First-principles data

TiVCN (R3m, rhombohedral), Ti-site Sn, doped with 25% tin; DFT (PBEsol); density of states within about 0.4 eV of the Fermi level 0.480 states/eV per atom
MoRuSi (F-43m), (110) surface, 8.1 Å film; DFT-LDA; work function 4.5 eV